Calculated properties

## an Al vacancy near the interface of Al2O3 on Al0.25Ga0.75N(0001), 4.1 Å into the Al0.25Ga0.75N from interface 2, the N face, (000-1), of Al0.25Ga0.75N against Al2O3, at a site bonded to 4 N
TASK results
remark: one site in one model; the same calculation in HSE06 missed its lab check
effective correlation energy U (charge -1): 0.51 eV
effective correlation energy U (charge -2): 0.45 eV

## near-interface In_P in the Al2O3/In-terminated InP(001) system, 4.7 Å into the InP from interface 2, the lower cation-terminated (001) face of InP against Al2O3, at a site bonded to 4 In
HSE06 results
remark: one site in one model; this method missed its lab check
effective correlation energy U (charge +1): -0.06 eV
effective correlation energy U (charge 0): 0.47 eV
effective correlation energy U (charge -1): 0.43 eV

## interstitial H near the HfO2/Ge(001) interface, 0.2 Å into the Ge from interface 1, the upper (001) face of Ge against HfO2, bonded to 1 O at charge +1, bonded to 1 O at charge -1
TASK results
remark: one site in one model; includes a wider rearrangement of the stack; its rebonding leaves an atom further out short of a bond; the H stays a proton, with its electrons on the stack's own atoms; the same calculation in HSE06 missed its lab check
effective correlation energy U (charge 0): -3.32 eV

## an O vacancy near the interface of SiO2 on the polar faces of Al0.25Ga0.75N, 4.1 Å into the amorphous SiO2 from interface 2, the N face, (000-1), of Al0.25Ga0.75N against SiO2, at a site bonded to 2 Si
HISS results
remark: one site in one model; the same calculation in HSE06 missed its lab check
effective correlation energy U (charge +1): -0.22 eV

## interstitial H near the SiO2/Ge(001) interface, depth 7.2 Å in Ge (interface 2), bonded to 2 Ge in charge state +1 and to 1 Ge in charge state -1
HISS results
remark: one site in one model; the same calculation in HSE06 missed its lab check
effective correlation energy U (charge 0): -0.11 eV

## nitrogen substituting for oxygen near the interface of amorphous Al2O3 on amorphous InGa3Zn2O8, site in the amorphous Al2O3 film, 5.2 Å off interface 1, CN = 4 (Al)
HISS results
remark: one site in one model; includes a wider rearrangement of the stack; not converged with the cell's size; the same calculation in HSE06 missed its lab check
effective correlation energy U (charge +4): -1.24 eV
effective correlation energy U (charge +3): 1.13 eV
effective correlation energy U (charge +2): -0.21 eV
effective correlation energy U (charge +1): -0.01 eV

## interstitial oxygen near the 4H-SiC(11-20)/SiO2 interface, in 4H-SiC at 7.4 Å from interface 2, charge-dependent bonding: 1 C + 2 Si (+2), 4 Si (-2)
r2SCAN results
remark: one site in one model; the same calculation in HSE06 missed its lab check
effective correlation energy U (charge 0): 3.05 eV

## interstitial C near the Si4O5N2/Si(001) interface, 0.7 Å into the Si from interface 2, bonded to 1 H + 3 Si at charge +2, bonded to 3 Si at charge -2
r2SCAN results
remark: one site in one model; the defect moves or rebonds away from this site; the same calculation in HSE06 missed its lab check
effective correlation energy U (charge +1): 1.22 eV